* formation of H3Ge–BCl–GeH3 from BCl and H3Ge–GeH3 by insertion: HSE06 (PySCF) insertion barrier height 66.24 kJ/mol, energy change of the reaction -223.57 kJ/mol, singlet-triplet energy gap ΔEST of the attacker 203.46 kJ/mol
* oxygen on a monolayer of Pt on Ag(111) at +3% strain: the mean of r²SCAN and BEEF-vdW (remark: may be unconverged) work function change at 1/4 ML -0.10 eV